We ran r2SCAN + transition-state theory with a kT/h prefactor on an intact Zn–O bond close to the interface between amorphous SiO2 and the amorphous InGaZnO4 beneath it (model 2) (0.1 Å into the amorphous SiO2 from interface 1, total charge 0, reaction: Zn-O + H2O → Zn-OH + H-O) (remark: one path at one site in one model; not checked against measurements) and found that its base-10 logarithm of the reverse rate constant (s⁻¹) including zero-point energy at 125 °C is 5.3 and its base-10 logarithm of the reverse rate constant (s⁻¹) including zero-point energy at 400 °C is 8.6.
When a Si dangling bond (backed by three Si, a centre of the Pb family) near the interface of SiO2 on a Si(110) substrate (0.9 Å into the Si from interface 1, total charge 0, reaction: Si• + H2O → Si-OH + H) is calculated with HISS + transition-state theory with a kT/h prefactor (remark: one path at one site in one model; the bonds that change differ from those named; the released atom ends up bonded, not free; not checked against measurements), the base-10 logarithm of the reverse rate constant (s⁻¹) including zero-point energy at 125 °C is 0.3 and the base-10 logarithm of the reverse rate constant (s⁻¹) including zero-point energy at 400 °C is 5.7.
We ran r2SCAN + transition-state theory with a kT/h prefactor on an O vacancy near the interface of SiO2 on the (0001) and (000-1) faces of 4H-SiC (0.9 Å into the amorphous SiO2 from interface 1, the Si face, (0001), of 4H-SiC against SiO2, total charge +1, reaction: Si-H-Si → Si-Si + H on a nearby anion) (remark: one path at one site in one model; the products have a lower arrangement; not checked against measurements) and found that its base-10 logarithm of the reverse rate constant (s⁻¹) including zero-point energy at 125 °C is -3.7 and its base-10 logarithm of the reverse rate constant (s⁻¹) including zero-point energy at 400 °C is 3.3.
When an O3≡Si• dangling bond near the SiO2/Si0.75Ge0.25(001) interface, with the Si0.75Ge0.25 pseudomorphically strained to Si (3.6 Å into the amorphous SiO2 from interface 2, total charge 0, reaction: Si-H + HF → Si-F + H2) is calculated with r2SCAN + transition-state theory with a kT/h prefactor (remark: one path at one site in one model; the products have a lower arrangement; not checked against measurements), the base-10 logarithm of the reverse rate constant (s⁻¹) including zero-point energy at 125 °C is -20.2 and the base-10 logarithm of the reverse rate constant (s⁻¹) including zero-point energy at 400 °C is -6.5.
When an N dangling bond (backed by two Si) near the interface of Si3N4 on Si(001) (3.1 Å into the amorphous Si3N4 from interface 1, total charge 0, reaction: N• + H2 → N-H + H) is calculated with RPBE + transition-state theory with a kT/h prefactor (remark: one path at one site in one model; the products have a lower arrangement; not checked against measurements), the base-10 logarithm of the reverse rate constant (s⁻¹) including zero-point energy at 125 °C is 9.8 and the base-10 logarithm of the reverse rate constant (s⁻¹) including zero-point energy at 400 °C is 11.3.
When near-interface oxygen vacancy in a-HfO2/a-InGaZn4O7 (0.6 Å into the amorphous InGaZn4O7 from interface 1, total charge 0, reaction: the O vacancy + H2 → 2 H on its cations) is calculated with HSE06 + transition-state theory with a kT/h prefactor (remark: one path at one site in one model; the H2 is bound to the site; the products have a lower arrangement; not checked against measurements), the base-10 logarithm of the reverse rate constant (s⁻¹) including zero-point energy at 125 °C is -4.0 and the base-10 logarithm of the reverse rate constant (s⁻¹) including zero-point energy at 400 °C is 3.1.
When a regular Si-O bond near the interface of HfO2/SiO2 on Si0.75Ge0.25(001) strained to Si (0.5 Å into the amorphous SiO2 from interface 1, the upper (001) face of Si0.75Ge0.25 against SiO2, total charge 0, reaction: Si-O + H2O → Si-OH + H-O) is calculated with r2SCAN + transition-state theory with a kT/h prefactor (remark: one path at one site in one model; the end differs between HSE06 and r2SCAN; not checked against measurements), the base-10 logarithm of the reverse rate constant (s⁻¹) including zero-point energy at 125 °C is 6.0 and the base-10 logarithm of the reverse rate constant (s⁻¹) including zero-point energy at 400 °C is 9.0.